Simulation summary

Within LAK with a full core hole on r2SCAN geometries, an O atom (neighbours Ga at 1.84 Å (which has 4 O), Ga at 1.89 Å (4 O), In at 2.17 Å (5 O); 2.66 Å from the defect) at an O vacancy (charge 0; the missing O was bonded to 3 Ga; nearest metals Ga at 1.6 Å, Ga at 1.6 Å, Ga at 2.4 Å, Ga at 3.2 Å and Zn at 3.4 Å) in amorphous In-Ga-Zn oxide (In:Ga:Zn = 1:2:1) (1 eV broadening, energy scale calibrated to ZnO's measured peak) (remark: such values missed their lab check; a learned potential made the glass) is found to have a peak energy of the O K-edge absorption (5th of 5 peaks) of 546.0 eV.